Calculated properties

Calculations on Au_2 on bare wz-ZnO(10-10) (lowest-energy structure found, unreacted with the surface) with rev-vdW-DF2 (remark: the same calculation in r2SCAN+rVV10 missed its lab check) yield a cluster binding energy per atom vs. separated adatoms on the surface (positive = bound) of 0.88 eV, a ΔE for detaching one adatom to infinite separation on the surface of 1.75 eV, an E/atom above the bulk metal of 1.02 eV and a cohesive energy per atom of the adsorbed cluster, including its bonding to the surface, vs. free atoms (positive = bound) of 2.35 eV.
Calculations on In_5 on monolayer h-BN (lowest-energy structure found, unreacted with the surface) with rev-vdW-DF2 (remark: the same calculation in r2SCAN+rVV10 missed its lab check) yield a cluster binding energy per atom vs. separated adatoms on the surface (positive = bound) of 1.17 eV, a ΔE for detaching one adatom to infinite separation on the surface of 1.52 eV, a cohesive energy per atom of the adsorbed cluster, including its bonding to the surface, vs. free atoms (positive = bound) of 1.46 eV and a splitting energy into 3-atom + 2-atom adsorbed clusters of 2.08 eV.